{"formula": "wurtzite GaN with Y on 33.3% of the cation sites", "case": "(0001) film at +1% biaxial strain, one quasi-random Ga32Y16N48 cell, single domain", "xc": "PBEsol", "remark": "not checked against measurements", "piezoelectric constant e33 [C/m²]": 2.11, "piezoelectric constant e31 [C/m²]": -0.63, "piezoelectric constant e15 [C/m²]": -0.28, "piezoelectric constant e31,f of a clamped film [C/m²]": -1.81}
{"formula": "cubic Sc2O3", "sg": "No. 206", "case": "H_i–V_Sc center, in its lowest form at each charge", "xc": "DD-r2SCAN", "remark": "not checked against measurements", "lowest principal value of the elastic dipole (positive if it expands the crystal) (charge 0) [eV]": -3.0, "middle principal value of the elastic dipole (positive if it expands the crystal) (charge 0) [eV]": 7.7, "highest principal value of the elastic dipole (positive if it expands the crystal) (charge 0) [eV]": 10.8}
{"formula": "clean NiSi(010) surface (indexed in Pnma with b as the shortest axis)", "case": "Cl atom (bonded to Ta, and to Si of the surface) of intact adsorbed TaCl5, coverage 0.89 per nm²", "xc": "PBEsol ΔSCF on r2SCAN+rVV10 geometries", "remark": "not checked against measurements; the thin slab distorts; the surface is metastable, as it has a lower form; at best metastable, as a reacted form is lower", "core-level Cl 2p3/2 binding-energy shift (relative to Cl bonded to Ta in gaseous TaCl5, 2.32 Å from its heavy neighbour, after adding the adsorbate-free surface's work function) [eV]": -1.41}
{"formula": "substitutional Sn at the Mo site 3.1 Å below the Si-terminated (112) surface of tetragonal MoSi2", "xc": "rev-vdW-DF2", "remark": "this method missed its lab check on pure metals; metastable, as a structure with a displaced host atom lies lower", "substitution energy (Sn taken from solid α-Sn, Mo returned to solid Mo) [eV]": 4.09, "segregation energy (from the like site 5.0 Å deep, negative if this site is favored) [eV]": -0.75}
{"formula": "AlN (wurtzite), B content 16.7% of all cation sites, B in alternate (0001) layers only", "case": "stress-free, Al40B8N48 cell, lowest unconstrained path found for polarization reversal in 48 formula units", "xc": "r2SCAN+rVV10", "volume per cation site (at the transition state) [Å³]": 19.93, "c/a ratio (at the transition state)": 1.612, "calculated band gap (at the transition state) [eV]": 4.2}
{"formula": "fluorinated monoclinic ZrO2(-111), with 18.0 F per nm²", "case": "etch step *ZrF4 + HF(g) → *ZrF4-F + H (on 1 O) (HF splitting its H-F bond), at a site with one Zr that starts bonded to O at 1.97, O at 1.99, O at 2.24, F at 2.02, F at 2.07, F at 2.16 and F at 2.36 Å, 1.33 nm² cell", "xc": "r2SCAN+rVV10", "remark": "the product is barely a minimum; the surface is metastable, as it has a lower form", "zero-point correction to the reaction energy (from the separated reactants to the product) [eV]": 0.11}
{"formula": "α-AlF3(01-12) at its sixfold-coordinated site", "case": "ligand transfer F* + SiHCl(CH3)2 → Cl* + SiHF(CH3)2, which hands Cl to a top Al atom (originally bonded to 6 F), 1.92 nm² cell", "xc": "HSE06-D3(BJ)//r2SCAN+rVV10", "remark": "r2SCAN+rVV10 missed its lab check on barriers; a lower path may exist; the barrier may be largely the molecule's release from another site; the saddle may be that of another motion", "activation barrier (from the adsorbed state) [eV]": 1.21, "transition-state energy (relative to the separated reactants) [eV]": 0.16, "reverse barrier (from the adsorbed products) [eV]": 1.68, "overall barrier (largest rise from any state to a later one, desorption included) [eV]": 1.46}
{"formula": "Co(CO)3(NO)/a-HfO2 with 6.7 surface OH groups per nm²", "case": "coverage 0.84 per nm², intact", "xc": "r2SCAN+rVV10", "remark": "one small patch, and a learned potential made the glass", "net Bader charge on the adsorbate [e]": -0.02, "vacuum level shift on adsorption [eV]": -0.04}
{"formula": "elementary step CH2OH* + * → CHOH* + H* on NiSi2(111) with Si termination", "xc": "rev-vdW-DF2", "C-H distance in the transition state (breaking bond) [Å]": 1.91, "magnitude of the transition state's imaginary frequency (rigid slab) [cm-1]": 720, "net Bader charge on the adsorbate in the transition state [e]": -0.91, "zero-point correction to the forward barrier [eV]": -0.17}
{"formula": "an extra Ru atom in amorphous HfSiO4", "case": "charge +3, Fermi level at mid-gap, mean over cells' lowest sites", "xc": "r2SCAN", "remark": "not checked against measurements; a learned potential made the glass", "solution energy (against bulk Ru) [eV]": 4.17, "solution energy (against a free Ru atom) [eV]": -2.10}
{"formula": "electron-impact ion-pair formation from gas-phase YI2(OH) giving YI(OH)⁺ and I⁻", "xc": "r2SCAN-D4//ωB97X-D3(BJ)", "remark": "not checked against measurements", "thermochemical threshold energy at 0 K [eV]": 6.94}
{"formula": "Al-doped tetragonal (P42/nmc) Hf0.5Zr0.5O2 with Al on 12.5% of cation sites and compensating vacancies on 3.12% of O sites", "case": "clamped to the polar phase's (001) plane at -2% biaxial strain, in its own lowest orientation, one quasi-random Hf14Zr14Al4O62 cell", "xc": "r2SCAN+rVV10", "remark": "this method missed its lab check; the tetragonal cell is distorted, and is tetragonal only on average", "mean static permittivity (at fixed strain)": 26.1, "static permittivity normal to the film (at fixed strain, with its fourfold axis along the film's normal)": 21.3, "lowest principal static permittivity (at fixed strain)": 20.5, "middle principal static permittivity (at fixed strain)": 26.2, "highest principal static permittivity (at fixed strain)": 31.6}
{"formula": "amorphous SiO2 with 4.1 OH/nm²", "case": "reaction [C4H12NSi]* + Ru(dmbd)(CO)3 → [C4H12NSi]Ru(dmbd)(CO)2* + CO (Ru(dmbd)(CO)3 = tricarbonyl(2,3-dimethylbutadiene)ruthenium) at a full inhibitor layer of bis(dimethylamino)dimethylsilane (bound by SiMe2(NMe2)2 + H* → SiC4H12N* + C2H7N; 2.1 per nm²), 1.45 nm² cell, gas at 10 Pa", "xc": "transition-state theory on optB88-vdW//r2SCAN+rVV10", "remark": "not checked against measurements; an unconfirmed saddle; one patch of a glass that a learned potential made; the slab has a lower form; with estimated vibrations", "Arrhenius activation energy of the reaction from the adsorbed state (250 °C) [eV]": 1.90, "log10 of the rate constant of the reaction from the adsorbed state in s⁻¹ (250 °C)": -7.3, "log10 of the reverse rate constant in s⁻¹ (250 °C)": 7.2, "log10 of the reaction probability per collision (250 °C)": -17.0}
{"formula": "O-deficient Ge-doped monoclinic Hf0.5Zr0.5O2 (P21/c), 3.12% of cations replaced by Ge and 1.56% of O sites vacant without charge compensation", "case": "stress-free, one quasi-random Zr16Hf15GeO63 cell", "xc": "r2SCAN+rVV10", "monoclinic angle [degrees]": 99.0, "volume per cation site [Å³]": 34.71}
{"formula": "Ge grain boundary diffusion along the Σ9 (221)[1-10] symmetric tilt boundary in fcc Au", "xc": "r2SCAN", "remark": "this method missed its lab check; may depend on the cell's width", "migration barrier of the Ge interstitial or interstitialcy (along [11-4]) [eV]": 0.78}
{"formula": "wurtzite AlN", "case": "Ge_N, net spin 2 μB at charge +1 and 1 μB at charge 0", "xc": "HISS", "remark": "such values missed their lab check", "vertical emission energy if radiative (electron capture at charge +1) [eV]": 3.01, "vertical photoionization energy (electron release from charge 0) [eV]": 4.69, "vertical emission energy if radiative (hole capture at charge 0) [eV]": 1.93, "vertical photoionization energy (hole release from charge +1) [eV]": 3.61}
{"formula": "amorphous Al2O3 with 7.2 F per nm²", "case": "P atom (bonded to 3 H, and to Al of the surface) of intact adsorbed PH3, coverage 0.90 per nm²", "xc": "r2SCAN ΔSCF on r2SCAN+rVV10 geometries", "remark": "not checked against measurements; one small patch, and a learned potential made the glass; the surface is metastable, as it has a lower form", "core-level P 2p3/2 binding-energy shift (relative to P bonded to 3 H in gaseous PH3) [eV]": 1.37, "initial-state part of the P 2p3/2 shift (relative to P bonded to 3 H in gaseous PH3) [eV]": 2.44, "final-state (screening) part of the P 2p3/2 shift (relative to P bonded to 3 H in gaseous PH3) [eV]": -1.07}
{"formula": "C-type Y2O3", "case": "V_O, in its lowest form at each charge", "xc": "HSE06", "remark": "not checked against measurements", "lowest principal value of the elastic dipole (positive if it expands the crystal) (charge 0) [eV]": 0.5, "middle principal value of the elastic dipole (positive if it expands the crystal) (charge 0) [eV]": 1.5, "highest principal value of the elastic dipole (positive if it expands the crystal) (charge 0) [eV]": 2.0}
{"formula": "CoPdO2 delafossite", "case": "r2SCAN structure", "xc": "HSE06 + Boltzmann transport with a constant mean free path", "remark": "the same calculation in r2SCAN missed its lab check; the mean Hall coefficient's sign depends on the scattering that is assumed; so anisotropic that a polycrystal's value can lie far from the mean; numerically unsure, as it hardly conducts in one direction", "ordinary weak-field Hall coefficient at 295 K (negative if electron-like) (field along a) [×10⁻¹⁰ m³/C]": -1.39, "ordinary weak-field Hall coefficient at 295 K (negative if electron-like) (field along c) [×10⁻¹⁰ m³/C]": -2.49, "ordinary weak-field Hall coefficient at 295 K (negative if electron-like) (averaged over directions) [×10⁻¹⁰ m³/C]": -1.75}
{"formula": "anatase TiO2:Si (1 Si_Ti per 8 f.u.)", "case": "(001) film at -2% biaxial strain, space group P2, the ideal anatase cell's axes a ≤ b, single domain at 0 K and fixed strain", "xc": "LDA", "remark": "the same calculation in r2SCAN+rVV10 missed its lab check", "lowest principal static permittivity": 23.3, "middle principal static permittivity": 28.3, "highest principal static permittivity": 29.6}
{"formula": "gas-phase dissociative ionization e⁻ + SbMe2(SMe) → SbMe(SMe) + CH3⁺ + 2 e⁻", "xc": "CCSD(T)//ωB97X-D3(BJ)", "remark": "not checked against measurements", "thermochemical threshold energy at 0 K [eV]": 12.21}
{"formula": "cubic BAs", "case": "V_B, net spin 2 μB at charge -1 and 1 μB at charge -2", "xc": "r2SCAN", "remark": "the spin is unsure; the carrier changes its orbital on the way; other motions may carry the capture; such barriers missed their lab check, and real ones can be far lower", "Marcus capture barrier (hole capture at charge -2) [eV]": 1.99}
{"formula": "a-InGaZnO4 (low density, 4.75 g/cc)", "case": "In atom (bonded to 5 O; 2.72 Å from the defect) at interstitial H (charge +1; as a hydroxyl; nearest metals In at 2.7 Å, In at 2.8 Å, Zn at 2.9 Å, In at 3.2 Å and In at 3.6 Å)", "xc": "LAK on r2SCAN geometries", "remark": "such values missed their lab check, which had only other elements; a learned potential made the glass; includes a lasting rearrangement of the glass; the sign means little, as η is near 1", "quadrupole coupling C_Q of ¹¹⁵In [MHz]": 209}
{"formula": "short-circuited TiN(001)/BaTiO3(001)/TiN(001) heterostructure with BaTiO3 in the tetragonal P4mm phase", "case": "17 cation planes thick, ending in BaO, rock-salt TiN strained to fit the film, abrupt single-domain model", "xc": "spin-polarized r2SCAN+rVV10 on geometries relaxed without spin", "remark": "the same calculation in r2SCAN+rVV10 missed its lab check; the electrode is strained by up to 6.1%; carriers spilled into the film in r2SCAN+rVV10, so barriers and fields reflect a pinned band edge, not the interface; includes any change in the interface's bonding", "change in the electron barrier on polarization switching (pointing away from the electrode minus toward it) [eV]": -0.46}
{"formula": "polar Pca2₁ phase of ZrO2 with 6.25 cat.% Sm and compensating vacancies on 1.56% of O sites", "case": "stress-free, one quasi-random Zr30Sm2O63 cell, single domain, axis 1 the long one and 3 along the polarization as counted from fluorite", "xc": "LDA", "remark": "not checked against measurements", "elastic constant C44 [GPa]": 81, "elastic constant C55 [GPa]": 80, "elastic constant C66 [GPa]": 113}
{"formula": "α-In2Se3 bilayer whose upper layer (4-fold side up) shifts laterally from BaCcB to CbAaC over an AbBcA lower layer (4-fold side down)", "case": "sites lettered from the bottom, anions in capitals", "xc": "LDA", "remark": "not checked against measurements; a layer's own planes slip at some shifts, so it may keep its form only by symmetry; a change to the β form may be easier than sliding", "sliding barrier [meV per unit cell]": 25.07, "sliding barrier per area [meV/Å²]": 1.826}
{"formula": "InGaZnO4 (space group R3m) doped with 1.4×10²¹ cm⁻³ Ti on 11.1% of the Zn sites", "case": "crystal with Ga and Zn in separate layers, periodic array of neutral dopants, at the undoped r2SCAN lattice, no spin-orbit coupling", "xc": "r2SCAN", "remark": "not checked against measurements; dopant states pin the Fermi level, so the carrier count is an estimate", "Fermi level above the conduction band edge (undoped host with as many electrons in rigid bands) [eV]": 1.448, "density of states at the Fermi level (undoped host with as many electrons in rigid bands) [per eV per cm³]": 2.3e+21}
{"formula": "pristine W(110)", "case": "HfCl4 adsorbed on a full inhibitor layer of pyrrole (bound by pyrrole → C4H4N* + ½ H2; 4.7 per nm²), 1.48 nm² cell, gas at 10 Pa", "xc": "transition-state theory on rev-vdW-DF2//r2SCAN+rVV10", "remark": "not checked against measurements; with estimated vibrations", "log10 of the equilibrium fractional coverage by the intact molecule, ignoring reactions (250 °C)": -8.1}
{"formula": "(001)-oriented Si with an otherwise H-saturated 2×1 surface reconstruction", "case": "reaction GeH3C4H9(g) → GeH2C4H9* + H* (dissociative adsorption) at the two atoms of one dimer (bare Si and bare Si), 2.36 nm² cell", "xc": "transition-state theory on r2SCAN+rVV10", "remark": "this method missed its lab check on barriers", "log10 of the rate constant of crossing the barrier in s⁻¹ (from the adsorbed state, 400 °C)": 10.5, "log10 of the rate constant of crossing the barrier in s⁻¹ (from the adsorbed state, 600 °C)": 10.9, "log10 of the rate constant of crossing the barrier in s⁻¹ (from the adsorbed state, 800 °C)": 11.1, "log10 of the rate constant of crossing the barrier in s⁻¹ (from the adsorbed state, 1000 °C)": 11.3}
{"formula": "amorphous indium gallium zinc oxide with an atomic ratio of In:Ga:Zn = 4:1:1", "case": "O atom (bonded to 3 In and 1 Ga; 2.93 Å from the defect) at an O vacancy holding one H (charge +1; as H on metal; the missing O was bonded to 3 In and 1 Zn; nearest metals In at 2.0 Å, In at 2.2 Å, Zn at 2.3 Å, In at 2.4 Å and Zn at 3.2 Å)", "xc": "r2SCAN", "remark": "such values missed their lab check; a learned potential made the glass", "quadrupole coupling C_Q of ¹⁷O [MHz]": -3.05, "field-gradient asymmetry η": 0.57}
{"formula": "Ni_6 on single-layer WSe2", "case": "unreacted with the surface", "xc": "rev-vdW-DF2", "remark": "the same calculation in r2SCAN+rVV10 missed its lab check; the flat form isn't level", "energy of the heaped or upright form less the flat-lying form [eV]": -1.05}
{"formula": "Fe on Ga's site with added H near the interface of amorphous SiO2 on amorphous InGaZnO4 (model 2)", "case": "4.1 Å into the amorphous InGaZnO4 from interface 1", "xc": "TASK", "remark": "one site in one model; the glass itself may hold the carrier; an unsure charge correction; the same calculation in HSE06 missed its lab check", "transition level above valence band of amorphous InGaZnO4 (+2/+1) [eV]": 0.15}